PBEsol on rescaled r2SCAN geometries run on cubic CoSi (cobalt monosilicide) (space group P2₁3), isolated 0.62 nm thick (110) slab, 12 atomic planes, Si termination top and bottom (termination plane 0.58 Å above the next Co/Si plane), top face covered by 3.7 H/nm² in an ordered layer (remark: functionals differ widely on its moments) finished: Fermi-level DOS normalized per conductor atom = 0.637 states/(eV atom)
PBEsol on rescaled r2SCAN geometries run on Pt2Al3 (space group P-3m1), free-standing 0.65 nm diameter [10-10] nanowire, 15 atoms per repeat, as Al9Pt6 (remark: partly reconstructed from the ideal cut) finished: density of states at the Fermi level = 0.514 states/(eV atom)
DFT-PBEsol run on Ta (space group Im-3m), randomly placed Br atoms on Ta sites, 6.0 per 100 lattice sites finished: density of states at the Fermi level = 1.1 states/(eV atom)
LDA on PBEsol geometries run on hexagonal Ru (ruthenium) (space group P6₃/mmc), arsenic atoms randomly occupying ruthenium lattice sites, 3.1 defects per 100 lattice sites finished: density of states at the Fermi level = 0.80 states/(eV atom)
DFT-PBEsol run on trigonal Cu₂Al₃ (space group P3̄m1), aluminum atoms randomly occupying copper lattice sites, 6.0 defects per 100 lattice sites, i.e. 15% of the Cu sublattice (remark: a cell changed shape, which a film might not allow; it may no longer have this structure) finished: density of states at the Fermi level = 0.30 states/(eV atom)
r2SCAN on PBEsol geometries run on Nb (space group Im-3m), randomly placed interstitial F atoms, 6.0 per 100 lattice sites finished: density of states at the Fermi level = 1.0 states/(eV atom)
PBEsol + non-self-consistent spin-orbit coupling on rescaled r2SCAN geometries run on hexagonal Re (rhenium) (space group P6₃/mmc), isolated 0.63 nm thick (101̄1) slab, atomic layers: 6, termination: Re (both surfaces), as-cut outer layer spacing: 0.35 Å finished: density of states at the Fermi level = 1.19 states/(eV atom)
DFT (r2SCAN) run on cubic PtAl₂ (platinum dialuminide) (space group Fm3̄m), isolated 2.29 nm thick (110) slab, 11-atomic-layer-thick film finished: density of states at the Fermi level = 0.394 states/(eV atom)
PBEsol on rescaled r2SCAN geometries run on tetragonal Os₂Al₃ (space group I4/mmm), isolated 0.71 nm thick (001) slab, 5 atomic planes, both surfaces ending in Al 1.26 Å above the adjacent Os plane as cut finished: density of states at the Fermi level = 0.218 states/(eV atom)
r2SCAN on PBEsol geometries run on cubic W (tungsten) (space group Im3̄m), gallium atoms randomly occupying tungsten lattice sites, 12.0 defects per 100 lattice sites finished: density of states at the Fermi level = 0.42 states/(eV atom)
PBEsol + non-self-consistent spin-orbit coupling on rescaled r2SCAN geometries run on tetragonal Ta₂Si (ditantalum silicide) (space group I4/mcm), isolated 1.6 nm thick (110) slab, 15 atomic planes, both surfaces ending in Ta 0.75 Å above the adjacent Si plane as cut finished: density of states at the Fermi level = 0.786 states/(eV atom)
PBEsol + non-self-consistent spin-orbit coupling on rescaled r2SCAN geometries run on hexagonal Al₃Ir (space group P6₃/mmc), isolated 1.49 nm thick (112̄0) slab, 7-atomic-layer-thick film finished: density of states at the Fermi level = 0.201 states/(eV atom)
PBEsol on rescaled r2SCAN geometries run on Pt2Si (space group I4/mmm), free-standing 1.89 nm thick (001) film, 13 atomic layers, both faces Si-terminated finished: density of states at the Fermi level = 0.385 states/(eV atom)
LDA on PBEsol geometries run on cubic Cu (copper) (space group Fm3̄m), magnesium atoms randomly occupying copper lattice sites, 12.0 defects per 100 lattice sites finished: density of states at the Fermi level = 0.29 states/(eV atom)
DFT-PBEsol run on Rh (space group Fm-3m), randomly placed Zn atoms on Rh sites, 2.9 per 100 lattice sites finished: density of states at the Fermi level = 1.2 states/(eV atom)
DFT (r2SCAN) run on Ni2Al3 (space group P-3m1), free-standing 0.42 nm thick (10-10) film, 4 atomic layers, both faces Al-terminated finished: density of states at the Fermi level = 0.270 states/(eV atom)